Calculated properties

AlB2-type HfB2 (P6/mmm), -1.6% uniaxial strain along [0001] by r2SCAN -> N(E) within ~0.2 eV of EF 0.098 states/eV per atom, strain-induced change in total energy 3.401 meV/atom, uniaxial stress (tension positive) -6.817 GPa
tetragonal Li2Mg3As2Te (P4/mmm) by PBEsol -> N(E) within ~0.2 eV of EF 0.260 states/eV per atom